First-principles data

reconstructed m-HfO₂(001) (initially bare) with 2.8 per nm² of O→2 Cl substitutions, recoil ejection of HfCl from the surface, 25.31 eV recoil along the outward surface normal applied to HfCl as a unit, bridging ligands included, 5 Hf-O, 1 Hf-Cl and 1 Cl-Hf surface bonds, Hf 3.62 Å beneath the topmost atom, 1.06 nm² supercell, T = 0 K, single MD trajectory, fragment taken as the kicked atoms with any ligands carried along, less any that detached by r²SCAN molecular dynamics => drag-back force on the escaping fragment at 97.28 fs 2.95 eV/Å, drag-back force on the escaping fragment at 116.19 fs 2.15 eV/Å, drag-back force on the escaping fragment at 136.16 fs 1.63 eV/Å, drag-back force on the escaping fragment at 160.57 fs 3.34 eV/Å, drag-back force on the escaping fragment at 185.43 fs 4.53 eV/Å, drag-back force on the escaping fragment at 217.41 fs -3.25 eV/Å